{"compound": "an α-In2Se3-type monolayer of In2SSe2 (Se-In-S-In-Se from the bottom)", "system": "relaxed from a polar start, fourfold metal below and sixfold above", "method": "HSE06 on r2SCAN+rVV10 geometries", "remark": "not checked against measurements", "out-of-plane 2D polarization (positive upward) [pC/m]": -13.69, "electrostatic potential step (vacuum above minus below) [V]": -1.547}